Computed values

Calculations on polar orthorhombic HfO2 (space group Pca2_1) with 3.12% of the cations replaced by Ca and 3.12% by Mo (0 GPa, one Hf30CaMoO64 quasirandom supercell, spatially uniform +P to −P switching, tetragonal pathway) with HSE06 on r2SCAN+rVV10 geometries yield a calculated band gap (at the transition state) of 3.45 eV.
Calculations on cubic zinc-blende AlN with 8.33% of the cations substituted by Mg and 8.33% by Ge (zero external stress, random alloy modelled by one Al40Mg4Ge4N48 SQS) with HSE06 on r2SCAN+rVV10 geometries (remark: this method missed its lab check) yield a calculated band gap (counting any defect levels) of 3.65 eV.
Calculations on an antiparallel bilayer of WGe2N4 in AbBcBbA CbBaBbC stacking (site order: bottom to top, uppercase = anion) with r2SCAN+rVV10 (remark: not checked against measurements) yield a calculated band gap of 1.33 eV.
Calculations on non-polar orthorhombic (Pbcn) HfO2 with Al on 12.5% of the cation sites, Si on 6.25% of the cation sites and compensating vacancies on 3.12% of the O sites (stress-free, one quasi-random Hf26Al4Si2O62 cell) with r2SCAN meta-GGA (remark: not checked against measurements) yield a calculated band gap (counting any defect levels) of 4.62 eV.
With HSE06 hybrid DFT, we obtain for Pca2₁ Hf0.25Zr0.75O2 with 3.12% Ti on the cation sites (zero external stress, random alloy modelled by one Zr24Hf7TiO64 SQS) (remark: not checked against measurements) a calculated band gap (counting any defect levels) of 4.80 eV.
Calculations on polar orthorhombic (Pca21) Hf0.5Zr0.5O2 with Ba on 3.12% of the cation sites and compensating vacancies on 1.56% of the O sites ((001) film at 0% biaxial strain, one quasi-random Zr16Hf15BaO63 cell, uniform polarization reversal with oxygen crossing the cation planes, through Pbcm) with HSE06 on r2SCAN+rVV10 geometries yield a calculated band gap (at the transition state) of 5.07 eV.
With HSE06 on r2SCAN+rVV10 geometries, we obtain for cubic zinc-blende GaN with 2.08% of the cations substituted by Li and 4.17% by Ti (zero external stress, random alloy modelled by one Ga45Ti2LiN48 SQS) (remark: this method missed its lab check) a calculated band gap (counting any defect levels) of 2.75 eV.
With HSE06 on r2SCAN+rVV10 geometries, we obtain for a HfS2 monolayer on a polar CuInP2Se6 monolayer (cells: √3×√3 on 1×1, rotation: 30°, strained to fit: polar layer, its dipole: away from HfS2, its contact side: without Cu) (remark: not checked against measurements) a calculated band gap of 1.31 eV.
Calculations on wurtzite AlN co-doped with Ca (8.33% of cation sites) and Zr (8.33% of cation sites) ((0001) layer under equibiaxial strain of -2%, one Al40Ca4Zr4N48 special quasi-random cell, domain-wall-free polarity inversion through the h-BN-like layered structure) with HSE06 on r2SCAN+rVV10 geometries yield a calculated band gap (at the transition state) of 2.90 eV.
With HSE06 on r2SCAN+rVV10 geometries, we obtain for zincblende Zn0.67Mg0.33O with 4.17% of the anion sites occupied by Se (zero external stress, random alloy modelled by one Zn32Mg16O46Se2 SQS) (remark: this method missed its lab check) a calculated band gap (counting any defect levels) of 2.68 eV.
With r2SCAN+rVV10, we obtain for (La, V) co-doped monoclinic HfO2 (P21/c) with 3.12% La and 3.12% V on the cation sites (zero external stress, random alloy modelled by one Hf30LaVO64 SQS) (remark: not checked against measurements) a calculated band gap (counting any defect levels) of 1.80 eV.
With HSE06 on r2SCAN+rVV10 geometries, we obtain for CaTiO3 in the perovskite structure with 4 Nd and 4 Al substituting for Ca and Ti, respectively, per 8 f.u. (one SQS supercell relaxed to zero stress, P1 symmetry) (remark: not checked against measurements; 4f levels left out) a calculated band gap of 4.11 eV.
With r2SCAN meta-GGA, we obtain for lithium and hafnium co-doped AlN, rocksalt phase, at 8.33% and 16.7% of the cation sites, respectively (zero external stress, random alloy modelled by one Al36Hf8Li4N48 SQS) (remark: the same calculation in HSE06 missed its lab check) a calculated band gap (counting any defect levels) of 2.03 eV.
With HSE06 on r2SCAN+rVV10 geometries, we obtain for polar orthorhombic Hf0.5Zr0.5O2 (space group Pca2_1) with 6.25% of the cations replaced by La and 6.25% by Ta (Hf14Zr14La2Ta2O64 SQS (one configuration), (001) film strained biaxially by -2%, collective polarization reversal with role reversal of polar and spacer layers) a calculated band gap (at the transition state) of 5.40 eV.
Calculations on a parallel bilayer of CdI2-type ZnBr2 on SnS2 in AbC BcA stacking (stacking notation starts at the bottom, capitals mark anions, common in-plane lattice imposed on the layers) with r2SCAN+rVV10 (remark: not checked against measurements) yield a calculated band gap of 1.94 eV.
Calculations on wurtzite AlN with 8.33% Y on the cation sublattice, the Y atoms filling neighboring basal planes in turn (stress-free Al44Y4N48 supercell, lowest-barrier unconstrained polarization reversal pathway found in 48 f.u.) with HSE06 on r2SCAN+rVV10 geometries yield a calculated band gap (at the transition state) of 4.08 eV.